crystal; symmetry; system; method; remark; result; experimental value
monoclinic AlGaSe3; #9; -; LDA; -; formation energy -0.7 eV per atom; -
cubic Y2CuGa; #225; -; PET-OMAD-S (machine-learned potential); -; "longitudinal speed of sound in a polycrystal 4.262 km/s; transverse speed of sound in a polycrystal 2.330 km/s; elastic Debye temperature 279.3 K"; -
MnAl; Pm-3m; +2% biaxial strain in the (111) plane; r2SCAN; -; volume 15 Å³ per atom; -
orthorhombic Nb2Ru2CN; #44; -; mBEEF; doubtful: it includes the strain energy of another functional's geometry; formation energy -0.2 eV per atom; -
monoclinic GeBiF5; #15; -; vdW-DF3-opt1; -; calculated band gap 3.0 eV; -
MnCdTe2; P-4m2; -; PBEsol; -; magnetic moment 1.2 μB per atom; -
BaSrZn; F-43m; -; HISS; -; "density of states within about 0.2 eV of the Fermi level 1.332 states/eV per atom; mean Fermi velocity 2.938 10⁵ m/s; elastic constant C11 24.65 GPa; elastic constant C12 9.00 GPa; elastic constant C44 -0.08 GPa"; -
TaPt; P4/mmm; -; HSE06; -; "density of states within about 0.2 eV of the Fermi level 0.402 states/eV per atom; mean Fermi velocity 7.843 10⁵ m/s"; -
Al2AsSb; R3m; -; PBEsol; -; electron effective mass 0.10 electron masses; -
scheelite-type barium molybdate(VI); #88; +0.8% uniaxial strain along [100]; PBEsol+U; -; calculated band gap 4.3 eV; unstrained BaMoO4 (scheelite, I41/a): optical gap = 4.47 eV (powder, ball-milled 30 min at 850 rpm, crystallite size 27 nm, UV-Vis absorption)
orthorhombic ScAuTe3; #36; -; SOGGA11; -; density of states within about 0.2 eV of the Fermi level 0.470 states/eV per atom; -
trigonal CaScCu2Ge2; #164; -; PBEsol; -; formation energy -0.6 eV per atom; -
tetragonal Al4NPAs2; #82; -; GFN1-xTB (tight binding); -; "elastic constant C44 47.98 GPa; Poisson's ratio (Hill average) 0.296; Vickers hardness (empirical estimate) 5.303 GPa; longitudinal speed of sound in a polycrystal 5.989 km/s; transverse speed of sound in a polycrystal 3.226 km/s; elastic Debye temperature 404.5 K"; -
Cr2MoRh6Pt3; C2/m; -; r2SCAN; -; "mean distance from Cr to its 12 nearest neighbours 2.715 Å; mean distance from Mo to its 12 nearest neighbours 2.709 Å"; -
rhombohedral PtNiGe2Si2; #166; -; PBEsol; -; volume 16 Å³ per atom; -
cubic perovskite BaMoO3; #221; -; WC; -; volume 13 Å³ per atom; -
rhombohedral PtPbF6; #148; -; HSE06; -; "calculated smallest direct gap 4.562 eV; hole mass (harmonic mean over directions) 2.882 m_e"; -
monoclinic CuWSe4; #13; -; HISS; -; volume 20 Å³ per atom; -
orthorhombic ScZnRhO4; #74; -; HSEsol; -; volume 11 Å³ per atom; -
cubic Co3Ge; #221; -; PBEsol+DMFT; -; "largest lasting moment of a d shell in the paramagnet 0.685 μB; largest instantaneous moment of a d shell 1.552 μB; mass enhancement of the quasiparticles 2.207"; -
YCuAl5; P4/mmm; -; PBEsol; -; phonon-limited resistivity at 300 K 13 μΩ cm; -
monoclinic YScAg4; #12; +1.5% biaxial strain in the (010) plane; HSE06; -; volume 20 Å³ per atom; -
trigonal Cd3Be3Se5Te; #156; -; HSE06; -; calculated smallest direct gap 1.965 eV; -
hexagonal SrPdO3; #182; -; HSE06; doubtful; electron effective mass 2.02 electron masses; -
YMn2O6; P-31m; -; optB88-vdW; -; volume 11 Å³ per atom; -
trigonal SeAs2O6F2; #147; -; rVV10; -; formation energy -1.2 eV per atom; -
rhombohedral SiSn; #166; -; r2SCAN; -; "density of states within about 0.2 eV of the Fermi level 0.185 states/eV per atom; mean Fermi velocity 4.514 10⁵ m/s"; -
triclinic Al5Ge3; #1; -; HSE06; doubtful: it relaxed to a cell whose proportions differ from the given one's by over 8%; volume 21 Å³ per atom; -
trigonal Ca2IrZn6; #164; -; optB88-vdW; doubtful; density of states within about 0.2 eV of the Fermi level 0.339 states/eV per atom; -
tetragonal CdZr; #129; -; LAK; -; "density of states within about 0.2 eV of the Fermi level 0.750 states/eV per atom; mean Fermi velocity 3.833 10⁵ m/s"; -
MgHgSe2; R-3m; -; PBEsol; -; "lowest optical phonon at the zone centre (negative if imaginary) 58.59 cm⁻¹; mean electronic relative permittivity 7.161; long-wavelength refractive index (mean over directions) 2.676"; -
orthorhombic CsAlSeS; #40; +1% uniaxial strain along [001]; PBEsol; -; "lowest optical phonon at the zone centre (negative if imaginary) 28.15 cm⁻¹; mean electronic relative permittivity 3.526; long-wavelength refractive index (mean over directions) 1.878"; -